First-principles data

At the DFT (r2SCAN) level, a (113) slab of BaAgTe2 [P4/nmm] (remark: perhaps lowered by a distortion) shows a γ_surf of 0.37 J/m2.

At the DFT (r2SCAN) level, a (110) slab of MgInGaO4 [Imma] (remark: may be polar) shows a γ_surf of 2.04 J/m2.

According to r2SCAN+rVV10, a (102) slab of AgHg2BSe4 [I-42m] has a γ_surf of 0.34 J/m2.

At the DFT (r2SCAN) level, the (100) surface of LiIn3As2S2 [P-4m2] (remark: may be polar) shows a γ_surf of 0.62 J/m2.

At the DFT (r2SCAN) level, a (001) slab of Ti4V3Mn5 [Amm2] shows a γ_surf of 2.31 J/m2.

According to r2SCAN+rVV10, a (101) slab of Mo8BrF47 [I4mm] has a γ_surf of 0.01 J/m2.

According to r2SCAN+rVV10, the (201) surface of SrInBi2 [P4/nmm] has a γ_surf of 0.44 J/m2.

According to DFT (r2SCAN), the (011) surface of ZrOsAl [Amm2] has a γ_surf of 2.23 J/m2.

According to DFT (r2SCAN), a (100) slab of spinel Lu2MgS4 (remark: may be polar) has a γ_surf of 0.93 J/m2.

At the DFT (r2SCAN) level, a (111) slab of Cu2MnTe2 [F-43m] (remark: may be polar) shows a γ_surf of 0.47 J/m2.

At the DFT (r2SCAN) level, a (20-21) slab of LuAgGe [P-62m] shows a γ_surf of 1.31 J/m2.

According to DFT (r2SCAN), the (100) surface of Ba11Sr4LuO16 [I4/mmm] has a γ_surf of 0.38 J/m2.

At the r2SCAN+rVV10 level, the (110) surface of Ag2HgSnTe2S2 [P1] shows a γ_surf of 0.42 J/m2.

According to DFT (r2SCAN), a (010) slab of Hf8Sn7O32N [Fmmm] (remark: perhaps lowered by a distortion) has a γ_surf of 0.73 J/m2.

At the DFT (r2SCAN) level, a (10-12) slab of BaMg2P2 [P-3m1] shows a γ_surf of 0.72 J/m2.

At the r2SCAN+rVV10 level, a (011) slab of Sc2SbSe [Pmmn] shows a γ_surf of 1.00 J/m2.

At the r2SCAN+rVV10 level, a (10-11) slab of CaAs [P-62m] shows a γ_surf of 0.96 J/m2.

At the r2SCAN+rVV10 level, a (151) slab of SnSe3 [Cmcm] (remark: perhaps lowered by a distortion) shows a γ_surf of 0.14 J/m2.

At the DFT (r2SCAN) level, the (001) surface of Ce2Cu2Zn [C2/m] shows a γ_surf of 1.02 J/m2.

According to r2SCAN+rVV10, a (331) slab of La2Zr2O7 [Fd-3m] has a γ_surf of 1.44 J/m2.

According to DFT (r2SCAN), the (20-21) surface of NbIrSi [P-62m] has a γ_surf of 2.32 J/m2.

According to r2SCAN+rVV10, a (001) slab of Hg2SnS2Br2 [P2_1/c] has a γ_surf of 0.31 J/m2.

According to DFT (r2SCAN), a (100) slab of Sr3Ta4O12 [Im-3] has a γ_surf of 1.25 J/m2.

At the r2SCAN+rVV10 level, a (021) slab of ScNiZn [Cmcm] (spin polarization neglected) shows a γ_surf of 1.85 J/m2.

According to DFT (r2SCAN), a (21-30) slab of V2Cu3Sb4 [P6_3/mmc] has a γ_surf of 0.90 J/m2.

At the DFT (r2SCAN) level, a (301) slab of Ta4Fe4Si7 [I4/mmm] shows a γ_surf of 2.29 J/m2.

According to DFT (r2SCAN), the (112) surface of Co2B [I4/mcm] has a γ_surf of 2.77 J/m2.

According to DFT (r2SCAN), a (111) slab of L12 Zr3Al has a γ_surf of 1.81 J/m2.

At the DFT (r2SCAN) level, a (10-13) slab of MoNiP2 [P6_3/mmc] (spin polarization neglected) shows a γ_surf of 1.57 J/m2.

According to r2SCAN+rVV10, a (101) slab of Cd3SiO5 [P4/nmm] (remark: may be polar) has a γ_surf of 1.72 J/m2.

At the DFT (PBEsol) level, a (113) slab of CeZrIn6 [P4/mmm] shows a γ_surf of 0.94 J/m2.

At the DFT (r2SCAN) level, the (11-21) surface of HfRhGe [P-62m] shows a γ_surf of 1.66 J/m2.